## rhombohedral Ag2MgSnCl6 [R3]
HSE results
remark: without LO-TO splitting
highest optical phonon frequency at Γ: 244 cm⁻¹

## orthorhombic yttrium niobate [Cmc2_1]
MACE-MPA-0 (machine-learned potential) results
remark: without LO-TO splitting
highest optical phonon frequency at Γ: 861 cm⁻¹
experiment: YNbO4 (M fergusonite (monoclinic), C2/c): highest zone-centre phonon 832 cm⁻¹ (Raman-active modes only, Raman spectroscopy)

## tetragonal ordered Hf0.5Ti0.5Au [P4mm]
PET-MAD-S 1.6 (machine-learned potential) results
remark: without LO-TO splitting
highest optical phonon frequency at Γ: 241 cm⁻¹

## ZrInAl2 [P4/mmm]
HSE results
remark: without LO-TO splitting
highest optical phonon frequency at Γ: 292 cm⁻¹